In₄Sb₂Se₉ (Cm) by r2SCAN+D3(BJ) → formation energy -0.55 eV/atom
Fe₃PdPt₂ (P3m1) by r²SCAN → formation energy -0.12 eV/atom
ordered AlP₀.₈₇₅As₀.₁₂₅ (Fmm2) by HSE06 (remark: doubtful: it includes the strain energy of another functional's geometry) → formation energy -0.72 eV/atom
Ni₃YB₂ (P6/mmm) by HSE06 → formation energy -0.44 eV/atom
Co2Al3 (I4/mmm) by BLYP (remark: doubtful: it includes the strain energy of another functional's geometry) → formation energy -0.45 eV/atom
SnTaZrTe₆ (Cm) by rVV10 → formation energy -0.39 eV/atom
InScLu₂N (P4/mmm) by BEEF-vdW → formation energy -0.97 eV/atom
BiSnAu (Fddd) by GGA-PBEsol → formation energy -0.06 eV/atom
Ru₂MoTi (P4/mmm) by GGA-PBEsol → formation energy -0.26 eV/atom
Sn₂BiScSr₂O₉ (Cmmm) by HSE06 (remark: doubtful: it includes the strain energy of another functional's geometry) → formation energy -2.24 eV/atom
C₄H₁₄Cl₂CoN₂O₆ (P2₁/c) by HSE06 → formation energy -0.80 eV/atom
ordered Tl₂Se₀.₅S₀.₅ (R-3m) by r²SCAN → formation energy -0.44 eV/atom
BaSrSbCl (R3m) by GGA-PBEsol → formation energy -1.60 eV/atom
Al₃CoNb₂ (Cmmm) by GGA-PBEsol → formation energy -0.29 eV/atom
NiPtFe (Amm2) by SevenNet-l3i5 (machine-learned potential) (remark: doubtful: it relaxed to a cell whose proportions differ from the given one's by over 8%) → formation energy -0.16 eV/atom
1T-tin diselenide by rSCAN (remark: doubtful: it includes the strain energy of another functional's geometry) → formation energy -0.41 eV/atom; vs experiment: formation enthalpy -124.7 kJ/mol (298 K)
AlCu₂Ir₂Ti₃ (Pmm2) by GGA-PBEsol → formation energy -0.39 eV/atom
NpP (Fm-3m) by MS-PBEl → formation energy -0.57 eV/atom
ordered CsCaAs₀.₂₅P₀.₂₅Sb₀.₅ (Ama2) by PET-OMat-S+D3(BJ) (machine-learned potential) → formation energy -0.84 eV/atom
Fe5Pt4Ni (P4/mmm) by r²SCAN → formation energy -0.28 eV/atom
Sn₂Se (P6₃/mmc) by r²SCAN → formation energy -0.02 eV/atom
KAsTe₃ (Immm) by mBEEF (remark: doubtful: it includes the strain energy of another functional's geometry) → formation energy -0.28 eV/atom
Cd2SnCuSe4 (Imm2) by LDA (remark: doubtful: it includes the strain energy of another functional's geometry) → formation energy -0.07 eV/atom
Ba3Ni2O5 (Cmmm) by GGA-PBEsol → formation energy -1.92 eV/atom